| Compound | Symmetry | System | Method | Remark | Result |
|---|---|---|---|---|---|
| the gas-phase reaction GeMe2(NH2)2 → GeMe(NH2)2 + Me | - | - | ωB97M(2)//PBE0-D3(BJ) | - | bond dissociation enthalpy at 298 K 333.7 kJ/mol |
| wurtzite-type GaN | - | (0001) growth plane, -2% biaxial strain | r2SCAN+rVV10 | - | volume per cation 21.93 Å3; c-to-a ratio 1.678; ū (cell-averaged internal parameter) 0.3715; (σxx + σyy)/2 with z along the plane normal, tensile positive -9.8 GPa |
| amorphous phase of In-Ga-Zn-O with 3:1:2 cation stoichiometry | - | Zn atom (bonded to 4 O at 1.89 to 2.06 Å), quenched, defect-free, sample ID 6 | HSE06 on r2SCAN geometries | such values missed their lab check; a learned potential made the glass; the sign means little, as η is near 1 | C_Q(⁶⁷Zn) -20.0 MHz |
| amorphous organosilicate dielectric (SiCOH) containing one -CH3 group per silicon atom (simulated as Si22C22O33H66) | - | reaction Si-O + NH3 → Si-NH2 + H-O of one molecule with one Si-O bond, at one Si–O–Si bridge of 128° chosen for a low-energy transition state and product, scissile bond 1.65 Å, 3 O and 1 C around the attacked Si, 2 Si around the leaving O | PBE0-D3(BJ) on r2SCAN+rVV10 geometries | the same calculation in r2SCAN+rVV10 missed its lab check on reaction energies; the glass is a bond-switching model | reaction energy relative to the gas-phase molecule and the pristine glass (negative = exothermic) -0.13 eV |
| oxygen vacancy with incorporated hydrogen near the interface between amorphous Al2O3 and the amorphous In3GaZn2O8 beneath it | - | at a depth of 5.2 Å in amorphous Al2O3 from interface 1 | DFT-r2SCAN | one site in one model; the passivant doesn't stay bonded at the defect; this method missed its lab check | O–H interatomic distance, q = +3 0.973 Å; ωe of the O-H stretch, charge state +3 3578 1/cm; anharmonic O–H stretch-mode frequency at charge state +3 3352 1/cm; O-D stretch frequency in the harmonic approximation, charge state +3 2605 1/cm; anharmonically corrected O-D stretch wavenumber for charge state +3 2485 1/cm |
| single Nb-for-Mo substitution in the uppermost atomic plane of Mo(110) | - | - | rev-vdW-DF2 | - | signed vertical distance of Nb above the clean slab's top atoms 0.13 Å; Nb off-centering distance 0.13 Å; r(Nb–nearest Mo) 2.75 Å; Nb Bader charge 0.44 e; max. host atom displacement 0.03 Å |
| otherwise H-saturated Si(001)(2×1) | - | reaction SiH3* → SiH* + H2(g) (elimination from an adsorbed fragment; the group's H leaves with one of its own H atoms) at the two atoms of one dimer (Ge-SiH3 and Ge-H), periodic surface cell, 2.36 nm² | ωB97M-V//r2SCAN+rVV10 | not checked against measurements | forward reaction barrier, Ea,fwd 2.28 eV |
| amorphous Ta2O5 with 4.7×10¹⁴ OH/cm² | - | MoO2Cl2 adsorbed, 10 Pa gas pressure, 1.27 nm² cell | transition-state theory on HSE06-D3(BJ)//r2SCAN+rVV10 | not checked against measurements; includes a surface proton's move; one patch of a glass that a learned potential made; the slab has a lower form | log10(equilibrium coverage) of the molecularly adsorbed species at 250 °C, as a fraction of sites and with reactions neglected 0.0 |
| α-Al2O3 | - | Sb_Al, spin state with total moment 1 μB for defect charge -3 and 0 μB for defect charge -4, metastable form of the defect at charge -4 | DD-r2SCAN | one charge is never the lowest (negative U); an unsure charge correction | configuration-coordinate difference ΔQ between the q = -3 and q = -4 equilibrium geometries 3.01 amu^½ Å; largest shift in atomic position between the relaxed -3 and -4 charge states 0.23 Å |
| the gas-phase reaction InH2(SMe) → InH + MeSH | - | - | ωB97M-V//PBE0-D3(BJ) | not checked against measurements | HTS − H_reactants at 298 K, single step 195.5 kJ/mol; Gibbs free energy of activation at 298 K and 1 bar (one step) 196 kJ/mol; Gibbs free energy of activation at 500 K and 1 bar (one step) 196 kJ/mol; Gibbs free energy of activation at 700 K and 1 bar (one step) 197 kJ/mol |
| indium gallium oxide (amorphous, 2 In per 1 Ga) | - | In atom (bonded to 5 O and 1 H; to 6 O without the defect; 2.17 Å from the defect) at an O vacancy holding two H (charge 0; as two H on metals; the missing O was bonded to 3 In and 1 Ga; nearest metals Ga at 1.9 Å, In at 2.2 Å, In at 2.3 Å, In at 2.5 Å and In at 3.4 Å) | HSE06 on r2SCAN geometries | such values missed their lab check, which had only other elements; a learned potential made the glass | ¹¹⁵In C_Q -234 MHz |
| pristine Ru(0001) | - | butyl(dimethylamino)dimethylsilane adsorbed, simulation cell cross-section 1.01 nm² | transition-state theory on r2SCAN+rVV10 | crowded by its periodic images | activation energy for molecular desorption from the Arrhenius equation at 250 °C 1.82 eV; log₁₀ of the Arrhenius prefactor for desorption of the intact molecule, in s⁻¹, at 250 °C 20.2; log10 k_des (k_des in s⁻¹) for desorption of the intact molecule at 150 °C -1.5; log10 k_des (k_des in s⁻¹) for desorption of the intact molecule at 250 °C 2.7; log10 k_des (k_des in s⁻¹) for desorption of the intact molecule at 350 °C 5.5; log10 k_des (k_des in s⁻¹) for desorption of the intact molecule at 450 °C 7.5 |
| silicon dangling bond back-bonded to three oxygen atoms near the interface of SiO2 with Si0.75Ge0.25(110) coherently strained to Si | - | 4.3 Å into the amorphous SiO2 from interface 2, total charge 0, reaction: Si• + HF → Si-F + H | DFT-r2SCAN | one path at one site in one model; only H's modes are counted; not checked against measurements | zero-point energy of the transition state minus that of the reactant state, with hydrogen -0.173 eV; ZPE correction to the forward barrier (D) -0.123 eV; ZPE(transition state) − ZPE(final state) for hydrogen 0.071 eV; zero-point vibrational energy correction to the reverse activation barrier, deuterium isotope 0.050 eV; ΔE_ZPE (reaction, H) -0.244 eV; ZPE correction to ΔE_rxn with D in place of H -0.173 eV |
| clean TiN(100) slab versus an a-Si3N4 slab with mixed termination (4.3 NH2 + 4.3 NH per nm²) | - | initial uptake of RuO4 after the inhibitor 1,3-dimethylimidazol-2-ylidene (100 Pa; a layer with a one-molecule gap in each cell wherever it stays), precursor partial pressure 10 Pa | transition-state theory on rev-vdW-DF2//r2SCAN+rVV10 (no better than guessing on published processes) | this method missed its lab check on sticking probabilities; first steps on ideal surfaces, not a film's selectivity; one patch of a glass that a learned potential made; the slab has a lower form; this approach missed its lab check on selectivity; uptake on TiN(100) may be too high | orders of magnitude in uptake-rate ratio, TiN(100) over Si3N4, at 150 °C 9.5; orders of magnitude in uptake-rate ratio, TiN(100) over Si3N4, at 250 °C 9.0 |
| methylated a-SiO2 (SiOCH model) with 2.8 Si-CH3 and 1.4 OH per nm² | - | Si2Cl6 adsorbed, simulation cell cross-section 1.45 nm² | ωB97M-V//r2SCAN+rVV10 | not checked against measurements; one patch of a glass that a learned potential made; the slab may have a lower form | ΔE_ads for the molecularly adsorbed state (negative = stable) -0.60 eV |
| gas-phase dissociation InH2(NHMe)⁺ → InH(NHMe)⁺ + H | - | - | ωB97M-V//ωB97X-D3(BJ) | not checked against measurements | 0 K dissociation energy 1.78 eV |
| cubic zinc-blende GaN with 8.33% of the cations substituted by Mg and 8.33% by Ti | - | fully relaxed, single Ga40Mg4Ti4N48 SQS | r2SCAN+rVV10 | not checked against measurements | relative energy with respect to the wurtzite phase 8.0 meV per formula unit |
| reaction Ir(CH2CHCH2)3* + O* → Ir(CH2CHCH2)2(CH2CHCH)* + OH* on the Ir(111) surface | - | - | rev-vdW-DF2 | - | dTS(C-H), breaking bond 1.36 Å; H-O bond length in the transition state (forming bond) 1.33 Å; imaginary frequency of the transition state (magnitude, rigid slab) 1267 1/cm; net Bader charge of the adsorbate at the transition state -0.35 e; ZPVE correction to the forward barrier height -0.11 eV |
| CH3C(CH)CH3(ads) → CH3C(CH)CH2(ads) + H(ads) on hexagonal MoSi2(10-11) (Si termination) | - | - | harmonic transition-state theory on RPBE//rev-vdW-DF2 | the barrier may be too low, as DFT didn't follow the whole path | log₁₀ of the forward rate constant kf (s⁻¹) at 200 °C 2.9; log₁₀ of the forward rate constant kf (s⁻¹) at 300 °C 4.7; log₁₀ of the forward rate constant kf (s⁻¹) at 400 °C 5.9; log₁₀(k_−1/s⁻¹), reverse step, per site with θ = 1 for each reacting adsorbate, T = 300 °C 2.8 |
| SiC | P6_3mc | B dopant on the C sublattice at the Si core of the 30° Shockley partial on the basal plane, 4H polytype, Burgers vector 1/3⟨1-100⟩, line along ⟨11-20⟩, glide plane (0001), core structure: glide set, with its core atoms paired along the line, one defect per 12.3 Å of line | DFT-r2SCAN | - | nearest-neighbor distance of B in bulk, q = -1 1.91 Å; Lowdin charge of B, bulk defect in charge state -1 -1.15 e |
| amorphous-phase In2O3 | - | In atom (bonded to 5 O at 2.10 to 2.18 Å), quenched, defect-free, sample ID 4 | r2SCAN with semicore states | such values missed their lab check, which had only other elements; a learned potential made the glass; the sign means little, as η is near 1 | ¹¹⁵In C_Q 192 MHz |
| isolated neutral Co–In diatomic system | - | head-on approach along the lowest potential curve found, at the stated c.m. energy | scalar-relativistic MP2 | not checked against measurements; less sure, as one determinant describes the pair poorly; far from CCSD(T), as second order isn't enough | internuclear separation at closest approach for E = 1 eV 1.727 Å; internuclear separation at closest approach for E = 3 eV 1.681 Å |
| the reaction Ni(CH2CHCH2)(Cp)* + H* → Ni(CH2CHCH2)* + CpH* on Ni-terminated δ-Ni2Si(100) (axes b < a < c) | - | - | harmonic transition-state theory on optB88-vdW//rev-vdW-DF2 | the same calculation in rev-vdW-DF2 missed its lab check on barriers | base-10 logarithm of the per-site forward rate constant in s⁻¹ at 200 °C and unit coverages 5.6; base-10 logarithm of the per-site forward rate constant in s⁻¹ at 300 °C and unit coverages 6.9; base-10 logarithm of the per-site forward rate constant in s⁻¹ at 400 °C and unit coverages 7.7; log₁₀(k_−1/s⁻¹), reverse step, per site with θ = 1 for each reacting adsorbate, T = 300 °C 3.4 |
| gas-phase dissociative ionization e⁻ + GeCl3(SMe) → GeCl3 + SMe⁺ + 2 e⁻ | - | - | B2GP-PLYP-D3(BJ)//ωB97X-D3(BJ) | not checked against measurements | 0 K thermochemical limit for the reaction 12.21 eV |
| gaseous HfOI2 | - | name: diiodooxohafnium | ωB97X-D3(BJ) | - | zero-point energy 0.101 eV |
| shorted ferroelectric capacitor of (001)-oriented HfO2 (space group Pca2_1) with VO2-terminated SrVO3(001) electrodes | - | 8 cation planes thick, cubic perovskite SrVO3 strained to fit the film, abrupt single-domain model, polarization counted from cubic fluorite | r2SCAN+rVV10 | the same calculation in HSE06 missed its lab check; the electrode is strained by up to 7.2%; an electrode reconstructed; sensitive to spin | Φn (P pointing away from the interface) 2.49 eV; n-type SBH (polarization into the interface) 3.10 eV; hole injection barrier at the electrode from which the polarization points away 2.51 eV; Φp (P pointing toward the interface) 1.91 eV |
| bare Cu(111) surface | - | Cl atom (bonded to Hf, and to Cu of the surface; one of 3 alike) of intact adsorbed HfCl4, coverage = 1.14/nm2 | r2SCAN ΔSCF on r2SCAN+rVV10 geometries | its lab check passed, but had no case like this | Fermi-referenced Cl 2p3/2 XPS binding energy calibrated to a single measured peak 198.51 eV |
| bare amorphous HfO2 | - | etch step CF4(g) → CF3 (on 1 O) + F (on 1 Hf) (CF4 breaking its C-F bond), 1.19 nm² cell | transition-state theory on HSE06-D3(BJ)//r2SCAN+rVV10 | not checked against measurements; one patch of a glass that a learned potential made | log10 of the rate per empty site in s⁻¹ for gas-phase reactant at 1 Torr crossing the barrier at 25 °C -25.4; log10 of the rate per empty site in s⁻¹ for gas-phase reactant at 1 Torr crossing the barrier at 250 °C -13.6; log10 of the rate per empty site in s⁻¹ for gas-phase reactant at 1 Torr crossing the barrier at 600 °C -7.1; lg(k/s⁻¹) at 25 °C, reactant already adsorbed -20.0; lg(k/s⁻¹) at 250 °C, reactant already adsorbed -6.2; lg(k/s⁻¹) at 600 °C, reactant already adsorbed 1.2 |
| polar o-Hf0.5Zr0.5O2 with 6.25% of the cations replaced by Al and 1.56% of the O sites left vacant as compensation | - | unstressed, one Hf15Zr15Al2O63 SQS, uniform polarization inversion, polar → tetragonal → reversed polar | HSE06 on r2SCAN+rVV10 geometries | not checked against measurements; the tetragonal structure is distorted | polarization reversal barrier 44.7 meV per formula unit |
| clean TiN(100) vs. a-SiO2 with 4.1 OH/nm² | - | initial uptake of bis(cyclopentadienyl)dihydridomolybdenum after the inhibitor aniline (100 Pa; a full layer wherever it stays), precursor partial pressure 10 Pa | transition-state theory on rev-vdW-DF2//r2SCAN+rVV10 (no better than guessing on published processes) | this method missed its lab check on sticking probabilities; first steps on ideal surfaces, not a film's selectivity; one patch of a glass that a learned potential made; the limits are for a further step that takes 1 s or no time; the slab has a lower form; this approach missed its lab check on selectivity; uptake on SiO2 may be too high; uptake on TiN(100) is rough | lower bound of log10 of the TiN(100)-to-SiO2 uptake-rate ratio at 150 °C -50.7; lower bound of log10 of the TiN(100)-to-SiO2 uptake-rate ratio at 250 °C -41.1; upper-bound log10 uptake-rate ratio TiN(100)/SiO2 at 150 °C -47.7; upper-bound log10 uptake-rate ratio TiN(100)/SiO2 at 250 °C -38.6 |
| isolated neutral As–Sn diatomic system | - | head-on approach along the lowest potential curve found, at the stated c.m. energy | scalar-relativistic Hartree-Fock | not checked against measurements | internuclear separation at closest approach for E = 1000 eV 0.657 Å; internuclear separation at closest approach for E = 3000 eV 0.4666 Å |
| Al7BN8 | Cm | Sb on Al's site, an ordered alloy, on the 4b site with 4 N neighbours at a mean 1.90 Å, with the pure elements as reservoirs | r2SCAN with HSE06 band edges | not checked against measurements | energy of defect formation with the Fermi level at the gap centre 5.99 eV; equilibrium charge state for a mid-gap Fermi level 2 e |